Simulation summary

CrB-type nickel monoboride (-1.6% biaxial strain in the (100) plane) was studied in PBEsol, where its distance from B to its farthest first-shell neighbor equals 1.763 Å and its strain component in the direction normal to (100) equals 1.912 %. BN (boron nitride) (No. 42) (+3% biaxial strain in the (010) plane) was studied in rev-vdW-DF2, where its distance from B to its farthest first-shell neighbor equals 1.494 Å and its strain component in the direction normal to (010) equals 0.136 %.